* nitrogen-containing SiO2 on the ±(0001) surfaces of 4H-SiC, C atom (bonded to 1 C at 1.69 Å and 3 Si at 1.91 to 1.96 Å; bonded to the added C; 6.3 Å into the 4H-SiC from the interface at the Si face (0001) of 4H-SiC) at C on Si's site (charge 0; 5.8 Å into the 4H-SiC from the interface at the Si face (0001) of 4H-SiC) in a stack: PBEsol ΔSCF on HSE06 geometries (remark: atoms' shifts narrowly missed their lab check; one small model of the interface) core-level C 1s binding-energy shift (relative to the mean line inside the 4H-SiC without the defect) 0.62 eV, initial-state part of the C 1s shift (relative to the mean line inside the 4H-SiC without the defect) 0.80 eV, final-state (screening) part of the C 1s shift (relative to the mean line inside the 4H-SiC without the defect) -0.18 eV
* amorphous SiO2 with 4.1 Si-CH3 per nm², C atom (in C2H4; bonded to 2 H and C, and to C of the surface) of reacted C2H4 (turned into C3H7 (with CH3 from the slab, on Si)), coverage 0.69 per nm²: PBEsol ΔSCF on r2SCAN+rVV10 geometries (remark: not checked against measurements; one small patch, and a learned potential made the glass; other products may be lower) core-level C 1s binding-energy shift (relative to C bonded to 2 H and C in gaseous C2H4) -1.10 eV
* bare Mo(110), C atom (in CO; bonded to O, and to 3 Mo of the surface) of the adsorbed product of the step CoCp(CO)2 → Co(C5H5)(CO)* + CO*, coverage 0.89 per nm²: RPBE ΔSCF on r2SCAN+rVV10 geometries (remark: not checked against measurements; the product may have lower forms) core-level C 1s binding-energy shift (relative to C bonded to O and Co in gaseous CoCp(CO)2, after adding the adsorbate-free surface's work function) -3.58 eV
* bare Ru(0001), C atom (bonded to H and 2 N, and to Ru of the surface) of intact adsorbed imidazole, coverage 0.99 per nm²: r2SCAN ΔSCF on r2SCAN+rVV10 geometries (remark: not checked against measurements) core-level C 1s binding-energy shift (relative to C bonded to H and 2 N in gaseous imidazole, after adding the adsorbate-free surface's work function) -1.03 eV, initial-state part of the C 1s shift (relative to C bonded to H and 2 N in gaseous imidazole, after adding the adsorbate-free surface's work function) 2.32 eV, final-state (screening) part of the C 1s shift (relative to C bonded to H and 2 N in gaseous imidazole, after adding the adsorbate-free surface's work function) -3.35 eV